Within PBE0-D3(BJ)//ωB97X-D3(BJ), the reaction SiFI3(g) + e⁻ → SiI3⁺(g) + F⁻(g) + e⁻ (remark: not checked against measurements) is found to have a minimum energy thermochemically required for the reaction at 0 K of 9.95 eV. the gas-phase dissociative ionization e⁻ + Ni(C2Me2)(CO)3 → Ni(CO)3⁺ + MeC≡CMe + 2 e⁻ (C2Me2: 2-butyne) was studied in B2GP-PLYP-D3(BJ)//ωB97X-D3(BJ) (remark: not checked against measurements; the double hybrid and the other functionals disagree), where its minimum energy thermochemically required for the reaction at 0 K equals 10.61 eV. the gas-phase dissociative ionization e⁻ + Ti(iPr)Cl3 → Ti(iPr)Cl2⁺ + Cl + 2 e⁻ was studied in B2GP-PLYP-D3(BJ)//ωB97X-D3(BJ) (remark: not checked against measurements), where its minimum energy thermochemically required for the reaction at 0 K equals 11.72 eV. Within ωB97M-V//ωB97X-D3(BJ), the gas-phase dissociative ionization e⁻ + nPrCHO → nPr⁺ (rearranged) + HCO + 2 e⁻ (parent molecule: butanal) is found to have a minimum energy thermochemically required for the reaction at 0 K of 10.63 eV.